Calculated properties

1. LiCuSO4 [I-4]: GGA-PBEsol mean electron mass 0.57 electron masses